Simulation summary

[r2SCAN meta-GGA] amorphous In-Ga oxide (In:Ga = 3:1), 54 In atoms, defect-free, quenched sample 6 (remark: such values missed their lab check, which had only other elements; a learned potential made the glass): mean size of the quadrupole coupling C_Q of ¹¹⁵In (over all) = 203 MHz, mean size of the quadrupole coupling C_Q of ¹¹⁵In (over the 25 bonded to 5 O) = 236 MHz, mean size of the quadrupole coupling C_Q of ¹¹⁵In (over the 27 bonded to 6 O) = 167 MHz